Y3CoAg in P-1 / r2SCAN / maximum ρλ over the transport axes 42.0 ×10⁻¹⁶ Ω m²
Cr2Rh3Ir3 in Pm / r2SCAN / maximum ρλ over the transport axes 14.5 ×10⁻¹⁶ Ω m²